First-principles data

Q: What does r2SCAN+rVV10 give for a C atom (bonded to 3 H and C) of gaseous butanal (isolated molecule)?
A: The C-H bond distance is 1.09 Å and the C-C bond distance is 1.52 Å.

Q: What does r2SCAN+rVV10 give for a C atom (in CH3Al; bonded to 3 H and Al) of reacted AlHMe2 (split into CH3Al (on Co and Si), H (on Co and Si) and CH3 (on Si)) on adsorbate-free CoSi2(111) cut to expose an intact Si-Co-Si sandwich layer (coverage 0.91 per nm²) (remark: other products may be lower)?
A: The C-H bond distance is 1.09 Å, the C-Al bond distance is 1.95 Å and the height above the topmost non-hydrogen atom of the adsorbate-free surface is 3.1 Å.

Q: What does r2SCAN+rVV10 give for a C atom (bonded to 3 H and C; C-C 1.50 Å) of intact adsorbed acetylacetone (enol) on pristine (001) facet of C54-type TiSi2 (coverage 0.64 per nm²) (remark: the thin slab distorts; the surface is metastable, as it has a lower form)?
A: The C-H bond distance is 1.09 Å and the height above the topmost non-hydrogen atom of the adsorbate-free surface is 4.1 Å.

Q: What does r2SCAN+rVV10 give for a C atom (in CH3Al; bonded to 3 H and Al) of reacted AlMe3 (split into CH3Al (on F) and C2H6 (with no bond to the surface)) on HfO2(-111) (monoclinic, fluorinated, F coverage 18.3 nm⁻²) (coverage 0.76 per nm²) (remark: the surface is metastable, as it has a lower form; other products may be lower)?
A: The C-H bond distance is 1.09 Å, the C-Al bond distance is 1.91 Å and the height above the topmost non-hydrogen atom of the adsorbate-free surface is 2.5 Å.

Task: estimate the r2SCAN+rVV10 result for a C atom (in C2H6N; bonded to 3 H and N, and to La of the surface; C-N 1.47 Å, C-surface La 3.06 Å) of the adsorbed product of the step Hf(NMe2)4 → Hf(NMe2)3* + NMe2* on bare hexagonal La2O3(0001) surface (coverage 0.83 per nm²) (remark: the product may have lower forms).
Answer: C-H bond distance 1.10 Å and height above the topmost non-hydrogen atom of the adsorbate-free surface 1.9 Å

Q: What does r2SCAN+rVV10 give for a C atom (in CH3O3S; bonded to 3 H and S) of reacted MeSO3H (split into CH3O3S (on Zr) and H (on O)) on OH-terminated m-ZrO2(-111) (4.5 bridging OH nm⁻²) (coverage 0.75 per nm²) (remark: other products may be lower)?
A: The C-H bond distance is 1.09 Å, the C-S bond distance is 1.76 Å and the height above the topmost non-hydrogen atom of the adsorbate-free surface is 2.8 Å.

Task: estimate the r2SCAN+rVV10 result for a C atom (in C3H7AlO; bonded to 3 H and C; one of 2 alike) of the adsorbed product of the step O-H* + O-AlMe(OiPr)* → (O)2Al(OiPr)* + CH4 (earlier: AlMe2(OiPr) monomer binds at O-H and loses Me as CH4) on hydroxylated α-Al2O3(0001), with 15.3 bridging OH per nm² (coverage 0.73 per nm²) (remark: the product may have lower forms).
Answer: C-H bond distance 1.09 Å, C-C bond distance 1.52 Å and height above the topmost non-hydrogen atom of the adsorbate-free surface 4.5 Å

Task: estimate the r2SCAN+rVV10 result for a C atom (in a molecule with no bond to the surface; bonded to H, 2 C and Ru; C-C 1.43 to 1.52 Å, C-Ru 2.18 Å; one of 4 alike) of intact adsorbed (benzene)(1,3-cyclohexadiene)ruthenium on amorphous SiO2 bearing 4.1 OH groups per square nanometer (coverage 0.69 per nm²) (remark: one small patch, and a learned potential made the glass; the surface is metastable, as it has a lower form).
Answer: C-H bond distance 1.09 Å and height above the topmost non-hydrogen atom of the adsorbate-free surface 2.4 Å

Task: estimate the r2SCAN+rVV10 result for a C atom (in C8H12Pt; bonded to H, 2 C and Pt) of reacted Pt(MeCp)Me3 (split into C8H12Pt (on Al and Ru), CH3 (on Al and Ru) and H (on Ru)) on clean RuAl(110) (coverage 1.00 per nm²) (remark: other products may be lower).
Answer: C-H bond distance 1.09 Å, C-C bond length (min) 1.44 Å, maximum C–C bond length 1.47 Å, C-Pt bond distance 2.13 Å and height above the topmost non-hydrogen atom of the adsorbate-free surface 3.4 Å

Q: What does r2SCAN+rVV10 give for a C atom (bonded to 3 H and C) of intact adsorbed EtSH on clean Si(100)-p(2×2) with buckled dimers (coverage 0.85 per nm²) (remark: at best metastable, as a reacted form is lower)?
A: The C-H bond distance is 1.09 Å, the C-C bond distance is 1.51 Å and the height above the topmost non-hydrogen atom of the adsorbate-free surface is 2.8 Å.

Task: estimate the r2SCAN+rVV10 result for a C atom (bonded to 3 H and C) of intact adsorbed EtCOOH on clean Rh(111) (coverage 1.01 per nm²).
Answer: C-H bond distance 1.09 Å, C-C bond distance 1.52 Å and height above the topmost non-hydrogen atom of the adsorbate-free surface 4.6 Å

Q: What does r2SCAN+rVV10 give for a C atom (in C8H8O2Ru; bonded to H, 2 C and Ru; C-C 1.42 to 1.43 Å, C-Ru 2.16 Å; one of 2 alike) of the adsorbed product of the step Ru(chd)(CO)3 → Ru(chd)(CO)2* + CO (chd = 1,3-cyclohexadiene) on β-Si3N4(0001) (6.0 NH2/nm², 6.0 NH/nm²) (coverage 0.67 per nm²) (remark: the product may have lower forms)?
A: The C-H bond distance is 1.08 Å and the height above the topmost non-hydrogen atom of the adsorbate-free surface is 4.0 Å.

Q: What does r2SCAN+rVV10 give for a C atom (bonded to H and 2 C; one of 2 alike) of intact adsorbed Mo(C6H6)2 on clean Ru(0001) (coverage 0.99 per nm²) (remark: partly dissociated, with a bond stretched by over 18%; at best metastable, as a reacted form is lower)?
A: The C-H bond distance is 1.09 Å, the C-C bond length (min) is 1.40 Å, the maximum C–C bond length is 1.45 Å and the height above the topmost non-hydrogen atom of the adsorbate-free surface is 2.8 Å.

Q: What does r2SCAN+rVV10 give for a C atom (in C2H6Ga; bonded to 3 H and Ga; one of 2 alike) of reacted GaMe3 (split into C2H6Ga (on O) and CH3 (on Zn)) on ZnO(0001) (wurtzite, hydroxylated, 5.6 bridging OH/nm²) (coverage 0.92 per nm²) (remark: the slab has an unscreened polarization field; other products may be lower)?
A: The C-H bond distance is 1.09 Å, the C-Ga bond distance is 1.96 Å and the height above the topmost non-hydrogen atom of the adsorbate-free surface is 3.4 Å.

Task: estimate the r2SCAN+rVV10 result for a C atom (in C9H15Pt; bonded to 3 H and Pt; 5.4 Å above the adsorbate-free surface's top heavy atom) of the adsorbed product of the step Pt(MeCp)Me3 → C9H15Pt* + H* (Pt(MeCp)Me3 dissociates at a C-H bond of the ring's methyl) on Ir(111), with a quarter layer of O in fcc hollows (2×2) (coverage 0.98 per nm²) (remark: the product may have lower forms).
Answer: C-H bond distance 1.09 Å and C-Pt bond distance 2.05 Å

Q: What does r2SCAN+rVV10 give for a C atom (in C5H14AlO; bonded to 3 H and C; one of 2 alike) of reacted AlMe2(OiPr) (turned into C5H14AlO (with H from the slab, on O)) on TiN(111) with a complete O monolayer at the would-be N positions and 1/3 ML of H bound to O (coverage 1.08 per nm²) (remark: an idealized termination; other products may be lower)?
A: The C-H bond distance is 1.09 Å, the C-C bond distance is 1.52 Å and the height above the topmost non-hydrogen atom of the adsorbate-free surface is 3.0 Å.

Task: estimate the r2SCAN+rVV10 result for a C atom (in CH3O; bonded to 3 H and O) of reacted Si(nPr)(OMe)3 (split into C5H13O2Si (on Mo) and CH3O (on Mo)) on clean Mo(110) (coverage 0.65 per nm²) (remark: other products may be lower).
Answer: C-H bond distance 1.09 Å, C-O bond distance 1.44 Å and height above the topmost non-hydrogen atom of the adsorbate-free surface 2.9 Å

Q: What does r2SCAN+rVV10 give for a C atom (in a molecule with no bond to the surface; bonded to 3 H and C; one of 2 alike) of intact adsorbed Ru(EtCp)2 on amorphous InGaZnO4 bearing 6.9 OH groups per square nanometer (coverage 0.86 per nm²) (remark: one small patch, and a learned potential made the glass; the surface is metastable, as it has a lower form)?
A: The C-H bond distance is 1.09 Å, the C-C bond distance is 1.52 Å and the height above the topmost non-hydrogen atom of the adsorbate-free surface is 1.1 Å.

Task: estimate the r2SCAN+rVV10 result for a C atom (bonded to 3 H and C; one of 3 alike) of gaseous tris(methylcyclopentadienyl)yttrium (Y(MeCp)3) (isolated molecule).
Answer: C-H bond distance 1.09 Å and C-C bond distance 1.50 Å

Task: estimate the r2SCAN+rVV10 result for a C atom (bonded to 3 H and O; one of 3 alike) of gaseous trimethoxoaluminium (Al(OMe)3) (isolated molecule).
Answer: C-H bond distance 1.09 Å and C-O bond distance 1.41 Å

Q: What does r2SCAN+rVV10 give for a C atom (in C4H10AlO; bonded to H, O and 2 C) of the adsorbed product of the step N-H* + AlMe2(OiPr) → N-AlMe(OiPr)* + CH4 on AlN(10-10) with coadsorbed NH2 and H, one on each first-layer Al and N atom, respectively (coverage 1.08 per nm²) (remark: the product may have lower forms)?
A: The C-H bond distance is 1.10 Å, the C-O bond distance is 1.42 Å, the C-C bond length (min) is 1.52 Å, the maximum C–C bond length is 1.53 Å and the height above the topmost non-hydrogen atom of the adsorbate-free surface is 2.2 Å.

Q: What does r2SCAN+rVV10 give for a C atom (bonded to 3 H and Al; one of 4 alike) of gaseous chlorodimethylaluminium dimer ([AlMe2Cl]2) (isolated molecule)?
A: The C-H bond distance is 1.09 Å and the C-Al bond distance is 1.94 Å.

Task: estimate the r2SCAN+rVV10 result for a C atom (bonded to H, 2 C and Ti; one of 5 alike) of gaseous (cyclopentadienyl)tris(dimethylamido)titanium (TiCp(NMe2)3) (isolated molecule).
Answer: C-H bond distance 1.08 Å, C-C bond length (min) 1.41 Å, maximum C–C bond length 1.42 Å and C-Ti bond distance 2.41 Å

Task: estimate the r2SCAN+rVV10 result for a C atom (bonded to 3 H and C; one of 2 alike) of gaseous isopropanol (iPrOH) (isolated molecule).
Answer: C-H bond distance 1.09 Å and C-C bond distance 1.51 Å